## isolated system of one neutral helium atom and one neutral gallium atom, most stable electronic state found, E = 0 for the dissociated atoms
scalar-relativistic MP2 results
remark: not checked against measurements
interatomic potential at 2.2 Å: 0.241 eV
interatomic potential at 2.4 Å: 0.120 eV
interatomic potential at 2.6 Å: 0.055 eV
interatomic potential at 2.8 Å: 0.021 eV

## isolated system of one neutral phosphorus atom and one neutral manganese atom, most stable electronic state found, E = 0 for the dissociated atoms
scalar-relativistic CCSD(T) results
remark: not checked against measurements
interatomic potential at 1.2 Å: 25.37 eV
interatomic potential at 1.3 Å: 16.02 eV
interatomic potential at 1.4 Å: 9.751 eV
interatomic potential at 1.5 Å: 5.663 eV
interatomic potential at 1.6 Å: 3.033 eV
interatomic potential at 1.8 Å: 0.445 eV

## an isolated pair of neutral He and I atoms, lowest electronic state found, relative to the separate atoms
scalar-relativistic CCSD(T) results
remark: not checked against measurements
interatomic potential at 0.35 Å: 642.1 eV
interatomic potential at 0.4 Å: 461.9 eV
interatomic potential at 0.45 Å: 343.6 eV
interatomic potential at 0.5 Å: 262.6 eV
interatomic potential at 0.6 Å: 160.3 eV
interatomic potential at 0.7 Å: 99.75 eV

## an isolated pair of neutral Cu and La atoms, lowest electronic state found, relative to the separate atoms
scalar-relativistic ωB97M-V results
remark: not checked against measurements
interatomic potential at 0.7 Å: 733.0 eV
interatomic potential at 0.8 Å: 432.3 eV
interatomic potential at 0.9 Å: 255.1 eV
interatomic potential at 1 Å: 153.6 eV
interatomic potential at 1.1 Å: 94.93 eV
interatomic potential at 1.2 Å: 59.85 eV

## isolated system of one neutral zinc atom and one neutral indium atom, most stable electronic state found, E = 0 for the dissociated atoms
scalar-relativistic Hartree-Fock results
remark: not checked against measurements
interatomic potential at 2.2 Å: 1.601 eV
interatomic potential at 2.4 Å: 0.777 eV
interatomic potential at 2.6 Å: 0.379 eV

## an isolated pair of neutral Co and Zr atoms, lowest electronic state found, relative to the separate atoms
scalar-relativistic LDA results
remark: not checked against measurements
interatomic potential at 1.2 Å: 28.08 eV
interatomic potential at 1.3 Å: 13.32 eV
interatomic potential at 1.4 Å: 4.428 eV
interatomic potential at 1.5 Å: -0.733 eV
interatomic potential at 1.6 Å: -3.600 eV
interatomic potential at 1.8 Å: -5.754 eV

## isolated system of one neutral iodine atom and one neutral iridium atom, most stable electronic state found, E = 0 for the dissociated atoms
scalar-relativistic PBE0 results
remark: not checked against measurements
interatomic potential at 0.4 Å: 8700.8 eV
interatomic potential at 0.45 Å: 6050.1 eV
interatomic potential at 0.5 Å: 4358.2 eV
interatomic potential at 0.6 Å: 2428.6 eV
interatomic potential at 0.7 Å: 1401.3 eV
interatomic potential at 0.8 Å: 831.6 eV

## isolated system of one neutral magnesium atom and one neutral tellurium atom, most stable electronic state found, E = 0 for the dissociated atoms
scalar-relativistic MP2 results
remark: not checked against measurements
interatomic potential at 0.6 Å: 699.4 eV
interatomic potential at 0.7 Å: 435.3 eV
interatomic potential at 0.8 Å: 269.5 eV
interatomic potential at 0.9 Å: 166.9 eV
interatomic potential at 1 Å: 105.6 eV
interatomic potential at 1.1 Å: 68.87 eV